{"formula": "CsHgGaS3", "sg": "C2/c", "xc": "DFT-HSE06", "computed least direct gap [eV]": 2.63}
{"formula": "Tl2Ag2HgZn3As4Se12", "sg": "C2", "xc": "DFT-HSE06", "computed least direct gap [eV]": 1.95}